Calculated properties

Cs2Ni(PO4)(OH) (No. 11), bands: r2scan | constrained RPA (on r²SCAN's bands without spin) | constrained-RPA on-site interaction U for the frontier d manifold 4.7 eV | Hund's exchange JH of the frontier d bands from constrained RPA 0.56 eV | U_cRPA/W for the frontier d states 9.47 | energy needed to transfer an electron from one ion to another, normalized by its orbitals' broadening from hopping 14.10
β-TiCl3, bands: r2scan | constrained RPA (on r²SCAN's bands without spin) | constrained-RPA on-site interaction U for the frontier d manifold 4.6 eV | Hund's exchange JH of the frontier d bands from constrained RPA 0.39 eV | U_cRPA/W for the frontier d states 1.26 | energy needed to transfer an electron from one ion to another, normalized by its orbitals' broadening from hopping 1.72